Simulation summary

formula; symmetry; method; binding energy of a hydrogen-like donor [meV]; orbital radius of a hydrogen-like donor [Å]; static permittivity that screens a point charge
KZn4Sb3O12; R3; r²SCAN; 52.2; 14.3; 9.7
CaN3W; C2/m; r²SCAN; 88.1; 4.77; 16.7
K4Se4Sn; Pnma; r2SCAN+rVV10; 103.6; 9.0; 8.4
Al2MgN4Si; Pmn21; r²SCAN; 79.6; 11.0; 8.2
rock-salt NSc; Fm-3m; r²SCAN; 1.8; 76.3; 50.0
Cd4Te3Se; Pmm2; r2SCAN+rVV10; 11.6; 59.0; 10.5
BeSe4Zn3; P-43m; r2SCAN+rVV10; 29.5; 27.3; 8.9
In2GeI8; C2/m; r2SCAN+rVV10; 102.56; 8.2; 8.8
AgInS4Zn2; I-4; r²SCAN; 30.1; 26.0; 9.2
ZnSiAsP; Cc; r²SCAN; 40.5; 14.5; 11.9
AlLiMgSe3; Cm; r²SCAN; 91.3; 11.4; 6.9
CuOSeY; P4/nmm; r²SCAN; 13.2; 29.3; 18.7
chalcopyrite As2MgSi; -; r²SCAN; 42.5; 15.6; 10.8
AlGaP2; P-4m2; r²SCAN; 74.2; 9.2; 10.5
CdMg2Te5Zn2; I-4m2; r2SCAN+rVV10; 26.5; 29.9; 9.1
Zn4Se3S; I-42m; r²SCAN; 24.0; 32.3; 9.3